DFT results

Within DFT (PBE), ordered Ga0.2Al0.8P [R3m, no. 160] (remark: doubtful: it includes the strain energy of another functional's geometry) is found to have an E_f of -0.62 eV atom⁻¹.
YIn2GaO6 [P-6m2, no. 187] was studied in MACE-MPA-0 (machine-learned potential), where its E_f equals -2.17 eV atom⁻¹.
Within PBE+D3(BJ), BiSbSe3 [R3m, no. 160] is found to have an E_f of -0.33 eV atom⁻¹.
Nb2FeNiS2 [Pm, no. 6] was studied in DFT (PBEsol) (remark: doubtful: it includes the strain energy of another functional's geometry), where its E_f equals -0.52 eV atom⁻¹.
RuRh [R-3m] was studied in SevenNet-0 (machine-learned potential), where its E_f equals 0.05 eV atom⁻¹.
Within DFT (PBEsol), Ga2Al3P4As [R3m] (remark: doubtful: it includes the strain energy of another functional's geometry) is found to have an E_f of -0.47 eV atom⁻¹.
Within DFT (PBE), InLiO [C2/m, no. 12] (remark: doubtful: it includes the strain energy of another functional's geometry) is found to have an E_f of -1.05 eV atom⁻¹.
Within r2SCAN meta-GGA, ScGa2Al3N6 [P3m1] is found to have an E_f of -1.30 eV atom⁻¹.